DFT results

According to r²SCAN, GaZnAg [F4̄3m] has a density of 7.26 g/cm³, an energy above competing phases of 139 meV/atom, a cohesive energy of 2.29 eV/atom and a states at Fermi level of 0.33 per eV per atom. According to r²SCAN, CdNa₄P₂ [R3̄m] has a density of 2.40 g/cm³, an energy above competing phases of 1 meV/atom and a cohesive energy of 2.20 eV/atom. According to r²SCAN+rVV10, TbAs₃Te₆ [P2₁/m] has a density of 6.36 g/cm³ and an energy above competing phases of 55 meV/atom. According to r²SCAN, KLa4Se5 [C2/m] has a density of 5.59 g/cm³, an energy above competing phases of 24 meV/atom, a cohesive energy of 5.09 eV/atom and a states at Fermi level of 0.44 per eV per atom. At the r²SCAN level, Ta2Rh5Ge [P4/mmm] shows a density of 13.46 g/cm³, an energy above competing phases of 73 meV/atom, a cohesive energy of 6.43 eV/atom and a states at Fermi level of 0.58 per eV per atom. At the r²SCAN+rVV10 level, Ba₂Ge₂Se₅ [Pnma] shows a density of 5.11 g/cm³, an energy above competing phases of -10 meV/atom and a cohesive energy of 4.21 eV/atom. As measured, Ba2Ge2Se5 (orthorhombic) has a density of 5.113 g/cm³ (calculated from X-ray cell). According to r²SCAN, Sn₈Fe₇CdCu₁₆Se₃₂ [I4̄2m] has a density of 5.59 g/cm³, an energy above competing phases of 26 meV/atom, a cohesive energy of 3.54 eV/atom and a states at Fermi level of 0.00 per eV per atom. According to r²SCAN, Heusler InPd₂Gd has a density of 10.27 g/cm³, an energy above competing phases of 30 meV/atom, a cohesive energy of 4.46 eV/atom and a states at Fermi level of 0.52 per eV per atom. At the r²SCAN+D4 level, TaWSe4 [P-6m2] shows a density of 8.65 g/cm³, an energy above competing phases of 21 meV/atom and a states at Fermi level of 0.26 per eV per atom. In experiments on W0.50Ta0.50Se2 (alloy, CdCl2 type, R-3m), the density is 8.999 g/cm³ (powder, X-ray density). According to r²SCAN+U, alpha-FeNaO₂ [R3̄m] has a density of 4.33 g/cm³ and an energy above competing phases of -53 meV/atom. Measurements on FeNaO2 (phase not stated) find a density of 4.05 g/cm³. According to r²SCAN, OsRe [P6̄m2] has a density of 21.82 g/cm³, an energy above competing phases of 12 meV/atom, a cohesive energy of 7.92 eV/atom and a states at Fermi level of 0.61 per eV per atom. According to PBEsol, Sn₄Ir₃ [Pnma] has a density of 12.90 g/cm³, an energy above competing phases of 114 meV/atom and a states at Fermi level of 0.18 per eV per atom. According to r²SCAN, columbite-type V₂MgO₆ has a density of 4.07 g/cm³, an energy above competing phases of 21 meV/atom and a cohesive energy of 5.78 eV/atom. At the r²SCAN+rVV10 level, Au₂CuBa₃ [Pnma] shows a density of 7.41 g/cm³, an energy above competing phases of 26 meV/atom, a cohesive energy of 3.57 eV/atom and a states at Fermi level of 0.69 per eV per atom. According to r²SCAN+rVV10, YbB₄ [P4/mbm] has a density of 7.19 g/cm³, an energy above competing phases of -82 meV/atom, a cohesive energy of 6.09 eV/atom and a states at Fermi level of 0.47 per eV per atom. In the lab, it shows a density of 7.24 g/cm³ (tetragonal, theoretical (X-ray) density). At the r²SCAN level, Bi₄Ga₄CdS [R3m] shows a density of 6.80 g/cm³, an energy above competing phases of 19 meV/atom, a cohesive energy of 2.61 eV/atom and a states at Fermi level of 0.02 per eV per atom. At the r²SCAN+rVV10 level, Zn₄Cd₁₂Se₁₅S [R3m] shows a density of 5.52 g/cm³, an energy above competing phases of 14 meV/atom and a cohesive energy of 2.82 eV/atom. At the r²SCAN level, Ti₄Sr₃BaO₁₂ [P4/mmm] shows a density of 5.36 g/cm³, an energy above competing phases of 4 meV/atom and a cohesive energy of 6.44 eV/atom. According to r²SCAN, tetragonal GaAgS₂ has a density of 4.66 g/cm³, an energy above competing phases of -71 meV/atom and a cohesive energy of 3.52 eV/atom. Experiment gives GaAgS2 (I-42d) a density of 4.72 g/cm³ (chalcopyrite, X-ray). At the revTPSS level, Pd₉Ca₂As₃ [C2/c] shows a density of 9.13 g/cm³ and a states at Fermi level of 0.51 per eV per atom. At the r²SCAN level, BiGa7(BF4)8 [I-42m] shows a density of 3.00 g/cm³, an energy above competing phases of 73 meV/atom and a cohesive energy of 4.61 eV/atom. At the r²SCAN level, Ni₃Y₂Si₅ [Ibam] shows a density of 5.52 g/cm³, an energy above competing phases of -3 meV/atom, a cohesive energy of 5.36 eV/atom and a states at Fermi level of 0.25 per eV per atom. According to r²SCAN, Ag2GaBS4 [I-4] has a density of 4.69 g/cm³, an energy above competing phases of 20 meV/atom and a cohesive energy of 3.81 eV/atom. According to r²SCAN+rVV10, AgTbBaS₃ [C2/m] has a density of 5.65 g/cm³ and an energy above competing phases of 19 meV/atom.